Calculated properties

## N at the coincidence interface of Cu(111) with N-terminated TiN(111), one solute atom per 0.66 nm², matched at 4:3 surface cells, rotated by 30°, TiN strained by -2.4% and -2.4%
PBEsol results
remark: the same calculation in r2SCAN missed its lab check; an idealized interface, with no sites tried inside the TiN
Rice-Wang change in cleavage work per impurity atom (negative when embrittling), impurity left on the Cu side of the cleaved interface: -0.66 eV

## interstitial O at the coincidence interface of RuAl(110) with Si-terminated 3C-SiC(111), one solute atom per 1.64 nm², matched at 13:20 surface cells, rotated by 16.1°, SiC strained by 0.8% and -1.3%
r2SCAN results
remark: this method missed its lab check; an idealized interface, with no sites tried inside the SiC; includes a transfer of charge that parted faces wouldn't have
change in ideal work of separation per segregant atom, Rice-Wang thermodynamic model, segregant on the SiC fracture surface (negative if embrittling): -0.38 eV
ΔW_sep (solute on the SiC fracture surface): -0.04 J/m2

## Si solute at the (10-11)[1-210] symmetrical tilt grain boundary in hcp Ru, solute coverage of one atom per 0.66 nm²
RPBE results
remark: only its sign in r2SCAN was checked against measurements
Rice-Wang embrittlement energy per solute atom, signed negative for embrittlers and positive for cohesion enhancers, solute at its lowest-energy site on either fracture surface: -0.53 eV

## O at the Rh(111)/TiN(001) coincidence interface, areal solute density 1/1.00 nm⁻², commensurate 16:11 surface cells, θ = 4.3°, ε(TiN) = 2.4%, -0.8%
RPBE results
remark: the same calculation in r2SCAN missed its lab check; an idealized interface, with no sites tried inside the TiN
Rice-Wang change in cleavage work per impurity atom (negative when embrittling), impurity left on the Rh side of the cleaved interface: -1.30 eV

## Cl-for-Sc substitution at the coincidence-type interphase boundary between (111)-oriented Al3Sc and (0001)-oriented Ti, one solute per 0.87 nm² of interface, lattice-matched at 1:4 surface cells with a 0° twist, mismatch strain of -1.6% and -1.6% taken up by Ti
PBEsol results
remark: the same calculation in r2SCAN missed its lab check; an idealized interface, with no sites tried inside the Ti; the conductor would break within itself first
change in ideal work of separation per segregant atom, Rice-Wang thermodynamic model, segregant on the Al3Sc fracture surface (negative if embrittling): -0.17 eV

## hydrogen segregated at the Ru(0001)∥O-terminated α-quartz SiO2(0001) coincidence interface, areal solute density 1/0.82 nm⁻², commensurate 13:4 surface cells, θ = 13.9°, ε(SiO2) = -0.9%, -0.9%
PBEsol results
remark: the same calculation in r2SCAN missed its lab check; an idealized interface, with no sites tried inside the SiO2; the fracture surfaces are metastable; the bare oxygen-rich face may have a lower form
Rice-Wang change in cleavage work per impurity atom (negative when embrittling), impurity left on the Ru side of the cleaved interface: -0.22 eV

## scandium impurity at the CSL Σ5 (210)[001] symmetric tilt boundary in fcc copper, solute coverage of one atom per 0.86 nm²
RPBE results
remark: only its sign in r2SCAN was checked against measurements
Rice-Wang embrittlement energy per solute atom, signed negative for embrittlers and positive for cohesion enhancers, solute at its lowest-energy site on either fracture surface: 0.48 eV

## Cl-for-Sc substitution at the coincidence-type interphase boundary between (111)-oriented Al3Sc and (0001)-oriented Ru, one solute per 0.87 nm² of interface, lattice-matched at 3:13 surface cells with a 16.1° twist, mismatch strain of 2.7% and 2.7% taken up by Ru
RPBE results
remark: the same calculation in r2SCAN missed its lab check; an idealized interface, with no sites tried inside the Ru; the conductor would break within itself first
Rice-Wang change in cleavage work per impurity atom (negative when embrittling), impurity left on the Ru side of the cleaved interface: -1.67 eV